First-principles data

GaTlSeTe, two-dimensional structure, two layers, turned 180°, Te over Se by PBE+D3(BJ) => lattice parameter a 4.061 angstrom, average nearest-neighbor distance 2.655 angstrom, thickness between the outermost atoms 14.42 angstrom, centre-to-centre interlayer spacing 9.117 angstrom
BiSbSe3, two-dimensional structure, two layers, turned 180°, Se over Sb by HSE06+D3(BJ) (remark: doubtful) => valence band maximum below the vacuum level 5.56 eV
Zn2CdMgO4 (space group No. 115), 1 + 1 superlattice by mBJ => electron effective mass m* 0.40 m0
Sr2MgZnF8 (space group P4/mmm), 1 + 1 superlattice by SevenNet-l3i5 (machine-learned potential) => formation energy from the elements -3.30 eV atom⁻¹
ZrSnS3Te (space group P21), 4 + 4 superlattice by PBE0@PBE => calculated Eg 3.06 eV
Pt (space group Fm-3m) by PBE => density of states within about 0.4 eV of the Fermi energy 1.545 states/eV per atom
GeSb2Se4, two-dimensional structure by PBE (remark: doubtful: it includes the strain energy of another functional's geometry) => formation energy from the elements -0.23 eV atom⁻¹
Ru4NbTaTi2 (space group No. 123), 1 + 1 superlattice by PBEsol => D_calc 10.87 g/cc, average nearest-neighbor distance 2.650 angstrom, lattice parameter a 3.061 angstrom, lattice parameter c 12.62 angstrom, mean Ta–neighbor distance (14 nearest neighbors) 2.869 angstrom, mean Nb–neighbor distance (14 nearest neighbors) 2.895 angstrom
Ni3Cr (space group No. 59) by MACE-MPA-0 (machine-learned potential) (remark: not the ground state) => Debye temperature from elastic constants 511.6 K
Ga4AsPSb2 (space group No. 115), 1 + 1 superlattice by PET-OMat-S+D3(BJ) (machine-learned potential) => formation energy from the elements -0.17 eV atom⁻¹
GaAlInScO6 (space group No. 146), 1 + 1 superlattice by MACE-MPA-0 (machine-learned potential) => bulk modulus B 164 GPa
Zr2LaCsO6 (space group No. 38) by HSE06@PBE => calculated Eg 5.05 eV
Hg2Cd2S3Se (space group No. 25), 2 + 2 superlattice by Stillinger-Weber (force field) => volume per atom 25.7 Å³/atom
Cr2TiZrN4 (space group No. 123), 1 + 1 superlattice by PBE => magnetic moment per atom 0.67 μ_B/atom
PtAg (space group No. 156), 2 + 2 superlattice by PBE => D_calc 15.29 g/cc, average nearest-neighbor distance 2.813 angstrom, lattice parameter a 2.813 angstrom, lattice parameter c 9.601 angstrom, mean Ag–neighbor distance (12 nearest neighbors) 2.864 angstrom, mean Pt–neighbor distance (12 nearest neighbors) 2.848 angstrom
Ni2CoFeMn (space group No. 6), 1 + 1 superlattice by MACE-MPA-0 (machine-learned potential) => bulk modulus B 148 GPa
ZnHgS2 (space group No. 160) by PBE => D_calc 5.852 g/cc, average nearest-neighbor distance 2.417 angstrom, lattice parameter a 4.029 angstrom, lattice parameter c 19.99 angstrom, mean S–neighbor distance (4 nearest neighbors) 2.483 angstrom
NiCoLaGe2 (space group No. 129), 1 + 1 superlattice by PET-OMat-S (machine-learned potential) => bulk modulus B 103 GPa
Fe2Co2N (space group P4/mmm) by PBE => formation energy from the elements -0.02 eV atom⁻¹
Ca2TeSe (space group No. 123), 1 + 1 superlattice by PBE (remark: doubtful) => electron effective mass m* 0.33 m0
AlIrY (space group No. 74) by PBEsol => lattice parameter a 5.299 angstrom, b lattice parameter 5.616 angstrom, lattice parameter c 7.219 angstrom, D_calc 9.527 g/cc, average nearest-neighbor distance 2.761 angstrom, mean Al–neighbor distance (6 nearest neighbors) 2.645 angstrom
NiCo3 (space group No. 44) by PBEsol => formation energy from the elements 0.00 eV atom⁻¹
Cu3Pt2Co (space group No. 156) by MACE-MPA-0 (machine-learned potential) => GH 70.54 GPa, Young's modulus (Voigt–Reuss–Hill average) 187.5 GPa, elastic stiffness c11 311.1 GPa, elastic stiffness c12 138.5 GPa, elastic stiffness c13 113.2 GPa, elastic stiffness c33 297.9 GPa
GaInSe2, two-dimensional structure, two layers, parallel, Se over Ga by PBE+D3(BJ) => lattice parameter a 3.900 angstrom, average nearest-neighbor distance 2.574 angstrom, thickness between the outermost atoms 13.28 angstrom, centre-to-centre interlayer spacing 8.159 angstrom